Calculated properties

We ran r2SCAN+U on TiIrF5 in C2/m and found that its density is 5.53 g/cm³ and its energy above competing phases is 75 meV/atom. We ran r2SCAN+U on TiV2O6 in C2/m and found that its density is 3.42 g/cm³ and its energy above competing phases is 28 meV/atom. When Mg5CBi2 in Cmcm is calculated with r2SCAN+rVV10, the density is 5.49 g/cm³, the energy above competing phases is 47 meV/atom, the cohesive energy is 2.88 eV/atom and the states at Fermi level is 0.00 per eV per atom. We ran r2SCAN+U on Fe8Ti3O18 in P3 and found that its density is 4.80 g/cm³ and its energy above competing phases is 45 meV/atom. We ran r2SCAN+rVV10 on Ga2TeF4 in Pmma and found that its density is 4.86 g/cm³, its energy above competing phases is 128 meV/atom, its cohesive energy is 3.94 eV/atom and its states at Fermi level is 0.02 per eV per atom. When Nb2S3 in P21/m is calculated with r2SCAN+rVV10, the density is 5.23 g/cm³, the cohesive energy is 5.84 eV/atom and the states at Fermi level is 0.477 per eV per atom. Experiment gives Nb2S3 (phase not stated) a density of 6 g/cm³ (x-ray). We ran r²SCAN on LuZn3WN5 in Ima2 and found that its density is 8.35 g/cm³ and its cohesive energy is 4.75 eV/atom. When Nb6CrGa3N2 in R32 is calculated with r²SCAN, the density is 8.17 g/cm³, the cohesive energy is 5.72 eV/atom and the states at Fermi level is 0.424 per eV per atom.